First-principles data

- clean Ru(0001), C atom (bonded to 2 H, C and Al) of intact adsorbed AlEt3, at a coverage of 0.99/nm²: PBEsol ΔSCF on r2SCAN+rVV10 geometries (remark: its lab check passed, but had no case like this; partly dissociated, with a bond stretched by over 18%) core-level C 1s binding energy (from the Fermi level, calibrated to one measured line) 283.54 eV
- amorphous SiO2 with 4.1 OH per nm², F atom (in a molecule with no bond to the surface; bonded to H; accepting an H bond from O, donating an H bond to O) of intact adsorbed HF, coverage 0.69 per nm²: r2SCAN ΔSCF on r2SCAN+rVV10 geometries (remark: not checked against measurements; one small patch, and a learned potential made the glass; the surface is metastable, as it has a lower form) core-level F 1s binding-energy shift (relative to F bonded to H in gaseous HF) -1.66 eV, initial-state part of the F 1s shift (relative to F bonded to H in gaseous HF) 0.13 eV, final-state (screening) part of the F 1s shift (relative to F bonded to H in gaseous HF) -1.79 eV
- gas-phase ion-pair formation e⁻ + GeF4(SMe2) → GeF3(SMe2)⁺ + F⁻ + e⁻: ωB97M-V//ωB97X-D3(BJ) (remark: not checked against measurements) thermochemical threshold energy at 0 K 8.48 eV
- clean NiSi(010) (Pnma setting, b the shortest axis), C atom (bonded to H and 2 C, and to Si of the surface; one of 3 alike) of intact adsorbed benzene, at a coverage of 0.89/nm²: PBEsol ΔSCF on r2SCAN+rVV10 geometries (remark: its lab check passed, but had no case like this; the thin slab distorts; the surface is metastable, as it has a lower form) core-level C 1s binding energy (from the Fermi level, calibrated to one measured line) 284.63 eV
- Si etch reaction in which HO2⁻(aq) cleaves the Si-Si bond of the model cluster SiH2(SiH3)-SiH3 and retains its own O-O bond, 3 extra explicit H2O, [etchant] = 1 M, associative pathway: B3LYP-D4/C-PCM (remark: this method missed its lab check; rough, as its top isn't a saddle) Gibbs energy rise at 25 °C (between the two points that set ωB97M-V's barrier) 84.6 kJ/mol
- gas-phase reaction CoI2 → Co + I2: ωB97M(2)//PBE0-D3(BJ) (remark: not checked against measurements; spin-orbit coupling is treated only roughly) reaction enthalpy at 298 K 395.7 kJ/mol
- HfCl4 on the bare NiO(100) surface, non-dissociative adsorption, θ = 0.73 nm⁻²: rev-vdW-DF2//r2SCAN+rVV10 (remark: not checked against measurements; no Hubbard U) adsorption energy (negative if bound) -2.65 eV
- clean Cu(111), full inhibitor layer of hexafluoroacetylacetone (enol) (bound by Hhfac → C5HO2F6* + ½ H2), 2.7 molecules per nm² in a 1.48 nm² surface cell: optB88-vdW//r2SCAN+rVV10 (remark: r2SCAN+rVV10 missed its lab check on layers' densities and losses) mean reaction energy per molecule -0.77 eV, reaction energy of putting back the most weakly held molecule -0.90 eV
- sinoite (N2OSi2), O_N-H_i pair, charge +1, spin 1/2, about C1 symmetry, nucleus: O with 2 Si at 1.62 to 1.63 Å, 2.81 Å from the atom with the most spin: DD-PBE0 on HSE06 geometries (remark: this charge is never the stable one) isotropic ¹⁷O hyperfine coupling a -0.34 MHz, axial ¹⁷O hyperfine coupling b (A∥ = a + 2b) -1.05 MHz, quadrupole coupling eQVzz/h of ¹⁷O -5.41 MHz, net spin on the atom (in its Voronoi cell) 0.005 electrons
- hafnon (HfO4Si), Ga_Si: r2SCAN with HSE06 band edges + a polaron self-interaction correction (remark: a charge may not be stable; such peaks were too low in GaN; this method missed its lab check on levels) emission peak if radiative (electron capture at charge 0) 4.82 eV
- hydrogen interstitial (H_i) in a-In-Ga-Zn-O with In:Ga:Zn = 2:1:1, charge state -1, present as –OH, cation shell of O: Ga (2.06 Å), In (2.12 Å), Zn (2.21 Å), second O neighbor of H at 1.88 Å: r2SCAN (remark: a learned potential made the glass; this method's wavenumbers just missed their lab check) harmonic O-H stretch wavenumber 3440 cm-1, O-H bond length 0.980 Å, Bader charge of H 0.59 e
- amorphous In-Ga-Zn-O (In:Ga:Zn = 1:1:2), O atom (bonded to 1 In and 2 Ga at 1.87 to 2.16 Å), quenched sample no. 4, free of defects: HSE06 on r2SCAN geometries (remark: such values missed their lab check; a learned potential made the glass) quadrupole coupling C_Q of ¹⁷O 6.31 MHz
- slab model of the orthorhombic Pca21 HfO2 (010) surface (free-standing, 4 cation layers), polar axis along c, in-plane lattice parameters relaxed, areas refer to the as-cut cell, clean surfaces: r2SCAN+rVV10 (remark: not checked against measurements; the k-mesh can miss a band edge) ionisation energy (mean of both faces) 7.52 eV, electron affinity (mean of both faces) 3.26 eV, calculated band gap (counting any surface states) 4.26 eV
- gas-phase dissociation TaCl3(NMe2) → TaCl3 + NMe2: ωB97M-V//ωB97X-D3(BJ) (remark: not checked against measurements; a ground state's spin is unsure; spin-contaminated) bond dissociation energy at 0 K 3.70 eV
- gas-phase reaction SnCl4 + H2O → SnCl3(OH) + HCl: transition-state theory on PBE0-D3(BJ) (remark: not checked against measurements; the saddle lies below the separated products; the barrier from the reactants' complex may be much higher) log10 of the rate per molecule in s⁻¹ under 100 Pa of the co-reactant (200 °C) -3.0, log10 of the rate per molecule in s⁻¹ under 100 Pa of the co-reactant (300 °C) -1.9, log10 of the rate per molecule in s⁻¹ under 100 Pa of the co-reactant (400 °C) -1.1
- AlPt (P213), migration of a lattice Pt atom into a neighboring V_Pt site, d = 3.02 Å, Δ(x, y, z) = (0.19, -0.31, 0.5) in fractional coordinates: PBEsol + a wind-force scattering model (remark: the same calculation in r2SCAN missed its lab check; its sign is often wrong in transition metals) electron-wind coefficient K, the wind's effective charge times the resistivity (negative if pushed along the electron flow) (current along the jump) -445 μΩ cm